Simulation summary

Formula; Symmetry; Case; Functional; Remark; Result
barium sulfate; Pnma; neutral Ba vacancy defect, supercell of 48 atoms; DFT (r2SCAN); -; "mean outward NN displacement Δr around the defect 0.097 Å; maximum atomic displacement in the host lattice 0.218 Å"
Ca4Ag2InGa; R-3m; -; DFT (r2SCAN); -; cell volume per atom 26 Å³/atom
In4AlP4As; I-4m2; -; PET-OMat-S (machine-learned potential); without LO-TO splitting; maximum zone-center phonon frequency (no LO-TO splitting) 393 cm^-1
Ga6NP5; C222; neutral Ga vacancy defect (next to 1 N), 24-atom cell, μ_i = μ_i(pure element); DFT (LDA); doubtful: it includes the strain energy of another functional's geometry; formation energy E_f 4.0 eV
MgPt2Ga; P63/mmc; -; DFT (PBEsol); -; "elastic tensor component C33 193.2 GPa; elastic tensor component C44 42.70 GPa; VRH Poisson's ratio 0.357; longitudinal acoustic velocity (polycrystalline average) 4.134 km/s; aggregate shear-wave velocity V_S 1.952 km/s; Debye temperature derived from elastic moduli 257.2 K"
2H-tantalum diselenide; P63/mmc; Pb incorporated on the Ta sublattice, 5.56% Pb substitution; r²SCAN+D3(BJ); doubtful: the cells may differ in a second way, such as a distortion that only some of them made, so their differences needn't come from the stated change; density of states within about 0.4 eV of the Fermi energy 0.543 states/eV per atom
Mg2Rh3In; P4/mmm; -; DFT (r2SCAN); -; density of states within about 0.4 eV of the Fermi energy 0.426 states/eV per atom
Na2MgAlF7; Imma; neutral Na vacancy (4-fold site), 44-atom cell, from the pure elements; hybrid DFT (HSE06); doubtful: it includes the strain energy of another functional's geometry; formation energy E_f 7.9 eV
Y6In2CO; Fm-3m; neutral In self-interstitial, supercell of 30 atoms; AM05; -; density of states within about 0.4 eV of the Fermi energy 0.489 states/eV per atom
(10-11) V4Cr2Mn3 surface; P-3m1; 12.6 Å thick film; HSEsol; -; theoretical energy band gap 0.0 eV
YMnGe; -; film with its surfaces parallel to the (001) planes, film thickness ~14 Å, plane indexed on the ordered lattice; DFT (PBEsol); -; "length of lattice vector a 3.924 Å; nearest-neighbor distance averaged over all atoms 2.613 Å; z_max − z_min of the atomic positions 11.69 Å"
YB4; P4/mbm; Ga substituting for B (site 1 of 3), 1 in 32; hybrid DFT (HSE06); -; density of states within about 0.4 eV of the Fermi energy 0.104 states/eV per atom
(010) Ga5Ge surface; Cmmm; 11.9 Å thick film; DFT (r2SCAN); -; surface energy γ 0.6 J/m2
gadolinium pyrogermanate; C2/m; -; DSH; -; "theoretical maximum bandgap in the neighbourhood of the Fermi energy 7.226 eV; theoretical gap between the highest occupied and lowest unoccupied levels 7.226 eV; largest local spin magnetic moment μ_spin 6.978 μB"
TiSb3P; Pm; -; SevenNet-0 (machine-learned potential); -; formation energy -0.2 eV atom⁻¹
(100) LaRhPdP2 surface; P4/nmm; 8.4 Å thick film; hybrid DFT (HSE06); -; density of states within about 0.2 eV of the Fermi energy 0.420 states/eV per atom